Calculations on Sn6C5Ge (P3m1) with r²SCAN+rVV10 (remark: doubtful) yield a lattice constant c of 18.39 Å.